a-InGaO (In:Ga = 1:2), In atom (neighbours O at 2.04, 2.13, 2.14, 2.23 and 2.23 Å; nearest metal Ga at 2.95 Å; 4.39 Å from the defect) at an O vacancy (charge +1; the missing O was bonded to 1 In and 2 Ga; nearest metals Ga at 1.8 Å, Ga at 1.9 Å, In at 2.0 Å, Ga at 3.0 Å and Ga at 3.3 Å) by LAK on r²SCAN geometries (remark: not checked against measurements; a learned potential made the glass; the isotropic part lacks core polarization; this form is never the stable one in HSE06) -> a_iso(¹¹⁵In) 143 MHz, smallest-magnitude eigenvalue of the In-115 hyperfine matrix 141 MHz, A_mid(¹¹⁵In) (hyperfine principal value of intermediate magnitude) 141 MHz, principal ¹¹⁵In hyperfine coupling constant of greatest magnitude 147 MHz
solution reaction HF + Sn(OH)2(CH3)(OSn(OH)2(CH3)) → SnF(OH)2(CH3) + Sn(OH)3(CH3) (solvent: water), 1 M in pure H2O, no dissociation, no explicit solvent waters by ωB97M-V/SMD//B3LYP-D4 (remark: checked against only a few measurements; the continuum hydrates HF too weakly) -> free energy of reaction ΔGr (T = 25 °C) -47.1 kJ/mol, electronic reaction energy -20.6 kJ/mol
cubic In2O3 by HSE06 (partly with r²SCAN force constants) -> upper frequency limit of the phonon spectrum 18.9 THz, directionally averaged slow transverse sound velocity 3.00 km s⁻¹, direction-averaged vFT 3.06 km s⁻¹, directionally averaged longitudinal sound velocity 6.07 km s⁻¹
(Al, H) co-doped rutile TiO2 (1 Ti-site Al and 1 interstitial H in 8 f.u.), most stable arrangement found, (110)-oriented film, 0% in-plane biaxial strain, P1 symmetry, axes of the ideal rutile cell, a ≤ b by r²SCAN+rVV10 (remark: not checked against measurements; the cell is polar, so this may be a frozen ferroelectric's response; undoped rutile TiO2 comes out much too soft; includes local shifts around the defects) -> ionic contribution to the polarization based on formal charges 10.6 μC cm⁻²
SiH2I2 adspecies on the Si termination of NiSi2(111) by detailed balance with unit sticking on r²SCAN+rVV10//rev-vdW-DF2 (remark: the same calculation in rev-vdW-DF2 missed its lab check on binding energies) -> log10(k_des/s⁻¹) at 200 °C 11.6, log10(k_des/s⁻¹) at 300 °C 12.4, log10(k_des/s⁻¹) at 400 °C 13.0
gaseous TiCl3(NCO)⁺, doublet, cation of: trichloro(isocyanato)titanium by ωB97X-D3(BJ) -> zero-point energy EZP 0.446 eV, lowest harmonic vibrational frequency 22 cm⁻¹, ω_max (harmonic) 1993 cm⁻¹
monoclinic ZrO2, nearest-neighbor O_i–O_i pair, charge +1, spin 1/2, about C1 symmetry, nucleus: O with 1 O at 1.45 Å and 3 Zr at 2.14 to 2.37 Å, part of the defect, 3.83 Å from the atom with the most spin by DD-PBE0 on HSE06 geometries -> a_iso(¹⁷O) 0.58 MHz, b(¹⁷O) in A∥ = a + 2b -0.16 MHz, ¹⁷O quadrupole coupling constant -17.3 MHz, Voronoi spin population of the atom -0.001 electrons
reduced-density amorphous InGaZnO4 (ρ = 4.75 g cm⁻³), In atom (bonded to 4 O; to 5 O without the defect; 2.32 Å from the defect) at an O vacancy (charge +2; the missing O was bonded to 1 In and 2 Zn; nearest metals In at 2.3 Å, Zn at 2.5 Å, Zn at 2.8 Å, Ga at 3.2 Å and Ga at 3.4 Å) by LAK on r²SCAN geometries (remark: such values missed their lab check, which had only other elements; a learned potential made the glass) -> C_Q(¹¹⁵In) 456 MHz
CH3NH2(ads) → CH3NH(ads) + H(ads) on Si-terminated C54-phase TiSi2(111) by harmonic transition-state theory on optB88-vdW//rev-vdW-DF2 (remark: the same calculation in rev-vdW-DF2 missed its lab check on barriers) -> decadic logarithm of the forward rate coefficient in s⁻¹ at 200 °C 5.5, decadic logarithm of the forward rate coefficient in s⁻¹ at 300 °C 6.7, decadic logarithm of the forward rate coefficient in s⁻¹ at 400 °C 7.6, log10 of the reverse rate coefficient in s⁻¹ per surface site at 300 °C, for unit coverages of the reacting species 2.7, reactive sticking coefficient at 300 °C (log10) -3.3
upward diffusion of subsurface carbon at the Al/Co-terminated (110) facet of CoAl, areal density 1.5 C atoms/nm², from the strongest binding site no more than 2.15 Å below the surface to the strongest one on it by rev-vdW-DF2 (remark: not checked against measurements) -> energy barrier for the entire pathway, neglecting zero-point vibrational energy 0.63 eV, barrier zero-point correction ΔZPE -0.03 eV, pre-exponential factor k0 of the rate coefficient at 300 °C 8.4e+12 s⁻¹
amorphous oxide with a metal composition of In:Ga:Zn = 1:3:6, Ga atom (bonded to 4 O; 2.40 Å from the defect) at interstitial H (charge +1; as a hydroxyl; nearest metals Ga at 2.4 Å, Zn at 2.4 Å, Zn at 2.6 Å, Ga at 3.2 Å and Zn at 3.4 Å) by DFT (r2SCAN) (remark: such values missed their lab check; a learned potential made the glass; the sign means little, as η is near 1) -> nuclear quadrupole coupling constant C_Q of ⁷¹Ga 29.2 MHz, quadrupolar asymmetry 0.97
aqueous conversion of [Ni(C3H4N2)(OH)(H2O)4]⁺ (octahedral, triplet, ligand bound by 1 ring N, protonated at ring N) to [Ni(C3H4N2)(OH)(H2O)3]⁺ (square pyramidal, triplet, ligand bound by 1 ring N, protonated at ring N), balanced by liquid water; ligand, in any protonation state: pyrazole by ωB97M-V/SMD//B3LYP-D4 with no outer waters (remark: not checked against measurements) -> standard free energy change ΔG° at 25 °C 18.5 kJ/mol
clean Si(001)-2×1, strained by +1.5% in its plane, reaction SiH4(g) → SiH3* + H* (dissociative adsorption) at the two atoms of one dimer (bare Si and bare Si), 2.44 nm² cell by r²SCAN+rVV10 (remark: this method missed its lab check on barriers) -> surface reaction barrier from the adsorbed reactant, E_act 0.19 eV, ETS relative to separated reactants -0.21 eV, reverse activation energy 2.04 eV
4H-SiC, Au_Si, hexagonal Si site, spin moment 1 μB in charge state -2 and 0 μB in charge state -3 by HISS + one-dimensional multiphonon theory with HSE06 coupling (remark: such values missed their lab check badly, and real capture can be far faster) -> direct NMP electron capture cross section, 300 K, charge state -2 8.5e-20 cm²
gas-phase dissociative electron attachment e⁻ + TiCl3(OMe) → TiCl3⁻ + OCH3 by ωB97M-V//ωB97X-D3(BJ) (remark: not checked against measurements; unsure, as CCSD(T) disagrees) -> thermochemical threshold at 0 K 1.63 eV
the gas-phase ion-pair formation e⁻ + WH → W⁺ + H⁻ + e⁻ by B2GP-PLYP-D3(BJ)//ωB97X-D3(BJ) (remark: not checked against measurements; includes a large, rough spin-orbit shift) -> thermochemical threshold at 0 K 9.87 eV